Calculated properties

Compound  System  Theory  Remark  Result
neutral Cl atom interacting with a neutral Lu atom in vacuum  lowest-energy electronic solution found, classical scattering integral over the repulsive part of the pair potential, energy as ECM  scalar-relativistic MP2  not checked against measurements; less sure, as one determinant describes the pair poorly  elastic momentum-transfer cross section Qm at 100 eV 4.09 Å²; elastic momentum-transfer cross section Qm at 300 eV 2.51 Å²; elastic momentum-transfer cross section Qm at 1000 eV 1.32 Å²
neutral N atom interacting with a neutral Bi atom in vacuum  lowest-energy electronic solution found, classical scattering integral over the repulsive part of the pair potential, energy as ECM  scalar-relativistic MP2  not checked against measurements  elastic momentum-transfer cross section Qm at 100 eV 3.32 Å²; elastic momentum-transfer cross section Qm at 300 eV 1.97 Å²; elastic momentum-transfer cross section Qm at 1000 eV 0.982 Å²; elastic momentum-transfer cross section Qm at 3000 eV 0.461 Å²
an isolated pair of neutral Al and Ge atoms  lowest electronic state found, classical scattering by the repulsive part of the potential, by centre-of-mass energy  scalar-relativistic PBE0  not checked against measurements  elastic momentum-transfer cross section Qm at 100 eV 3.10 Å²; elastic momentum-transfer cross section Qm at 300 eV 1.80 Å²; elastic momentum-transfer cross section Qm at 1000 eV 0.904 Å²; elastic momentum-transfer cross section Qm at 3000 eV 0.416 Å²
neutral Si atom interacting with a neutral Br atom in vacuum  lowest-energy electronic solution found, classical scattering integral over the repulsive part of the pair potential, energy as ECM  scalar-relativistic r2SCAN  not checked against measurements  elastic momentum-transfer cross section Qm at 100 eV 3.65 Å²; elastic momentum-transfer cross section Qm at 300 eV 2.05 Å²; elastic momentum-transfer cross section Qm at 1000 eV 1.01 Å²; elastic momentum-transfer cross section Qm at 3000 eV 0.469 Å²
neutral C atom interacting with a neutral Co atom in vacuum  lowest-energy electronic solution found, classical scattering integral over the repulsive part of the pair potential, energy as ECM  scalar-relativistic PBE0  not checked against measurements  elastic momentum-transfer cross section Qm at 100 eV 1.74 Å²; elastic momentum-transfer cross section Qm at 300 eV 1.05 Å²; elastic momentum-transfer cross section Qm at 1000 eV 0.497 Å²; elastic momentum-transfer cross section Qm at 3000 eV 0.204 Å²
an isolated pair of neutral Ge and Rb atoms  lowest electronic state found, classical scattering by the repulsive part of the potential, by centre-of-mass energy  scalar-relativistic LDA  not checked against measurements  elastic momentum-transfer cross section Qm at 100 eV 4.36 Å²; elastic momentum-transfer cross section Qm at 300 eV 2.61 Å²; elastic momentum-transfer cross section Qm at 1000 eV 1.42 Å²; elastic momentum-transfer cross section Qm at 3000 eV 0.745 Å²
an isolated pair of neutral Y and Cd atoms  lowest electronic state found, classical scattering by the repulsive part of the potential, by centre-of-mass energy  scalar-relativistic r2SCAN  not checked against measurements  elastic momentum-transfer cross section Qm at 100 eV 5.06 Å²; elastic momentum-transfer cross section Qm at 300 eV 3.17 Å²; elastic momentum-transfer cross section Qm at 1000 eV 1.80 Å²; elastic momentum-transfer cross section Qm at 3000 eV 0.955 Å²
neutral F atom interacting with a neutral I atom in vacuum  lowest-energy electronic solution found, classical scattering integral over the repulsive part of the pair potential, energy as ECM  scalar-relativistic CCSD(T)  not checked against measurements  elastic momentum-transfer cross section Qm at 100 eV 3.25 Å²; elastic momentum-transfer cross section Qm at 300 eV 2.01 Å²; elastic momentum-transfer cross section Qm at 1000 eV 0.981 Å²; elastic momentum-transfer cross section Qm at 3000 eV 0.455 Å²
neutral O atom interacting with a neutral Cl atom in vacuum  lowest-energy electronic solution found, classical scattering integral over the repulsive part of the pair potential, energy as ECM  scalar-relativistic Hartree-Fock  not checked against measurements  elastic momentum-transfer cross section Qm at 100 eV 2.02 Å²; elastic momentum-transfer cross section Qm at 300 eV 1.20 Å²; elastic momentum-transfer cross section Qm at 1000 eV 0.507 Å²; elastic momentum-transfer cross section Qm at 3000 eV 0.201 Å²
neutral Cl atom interacting with a neutral K atom in vacuum  lowest-energy electronic solution found, classical scattering integral over the repulsive part of the pair potential, energy as ECM  scalar-relativistic r2SCAN  not checked against measurements  elastic momentum-transfer cross section Qm at 100 eV 3.53 Å²; elastic momentum-transfer cross section Qm at 300 eV 2.01 Å²; elastic momentum-transfer cross section Qm at 1000 eV 0.883 Å²; elastic momentum-transfer cross section Qm at 3000 eV 0.381 Å²
neutral N atom interacting with a neutral Sr atom in vacuum  lowest-energy electronic solution found, classical scattering integral over the repulsive part of the pair potential, energy as ECM  scalar-relativistic Hartree-Fock  not checked against measurements  elastic momentum-transfer cross section Qm at 100 eV 2.61 Å²; elastic momentum-transfer cross section Qm at 300 eV 1.54 Å²; elastic momentum-transfer cross section Qm at 1000 eV 0.717 Å²; elastic momentum-transfer cross section Qm at 3000 eV 0.313 Å²
neutral Cr atom interacting with a neutral Os atom in vacuum  lowest-energy electronic solution found, classical scattering integral over the repulsive part of the pair potential, energy as ECM  scalar-relativistic PBE0  not checked against measurements  elastic momentum-transfer cross section Qm at 100 eV 3.90 Å²; elastic momentum-transfer cross section Qm at 300 eV 2.61 Å²; elastic momentum-transfer cross section Qm at 1000 eV 1.53 Å²; elastic momentum-transfer cross section Qm at 3000 eV 0.843 Å²
neutral Mo atom interacting with a neutral Ir atom in vacuum  lowest-energy electronic solution found, classical scattering integral over the repulsive part of the pair potential, energy as ECM  scalar-relativistic LDA  not checked against measurements  elastic momentum-transfer cross section Qm at 100 eV 4.75 Å²; elastic momentum-transfer cross section Qm at 300 eV 3.27 Å²; elastic momentum-transfer cross section Qm at 1000 eV 1.96 Å²; elastic momentum-transfer cross section Qm at 3000 eV 1.10 Å²
neutral Kr atom interacting with a neutral W atom in vacuum  lowest-energy electronic solution found, classical scattering integral over the repulsive part of the pair potential, energy as ECM  scalar-relativistic PBE0  not checked against measurements  elastic momentum-transfer cross section Qm at 100 eV 5.10 Å²; elastic momentum-transfer cross section Qm at 300 eV 3.22 Å²; elastic momentum-transfer cross section Qm at 1000 eV 1.80 Å²; elastic momentum-transfer cross section Qm at 3000 eV 0.996 Å²
an isolated pair of neutral Cd and Bi atoms  lowest electronic state found, classical scattering by the repulsive part of the potential, by centre-of-mass energy  scalar-relativistic PBE0  not checked against measurements  elastic momentum-transfer cross section Qm at 100 eV 5.89 Å²; elastic momentum-transfer cross section Qm at 300 eV 3.91 Å²; elastic momentum-transfer cross section Qm at 1000 eV 2.26 Å²; elastic momentum-transfer cross section Qm at 3000 eV 1.27 Å²
neutral Se atom interacting with a neutral I atom in vacuum  lowest-energy electronic solution found, classical scattering integral over the repulsive part of the pair potential, energy as ECM  scalar-relativistic r2SCAN  not checked against measurements  elastic momentum-transfer cross section Qm at 100 eV 5.19 Å²; elastic momentum-transfer cross section Qm at 300 eV 3.21 Å²; elastic momentum-transfer cross section Qm at 1000 eV 1.77 Å²; elastic momentum-transfer cross section Qm at 3000 eV 0.923 Å²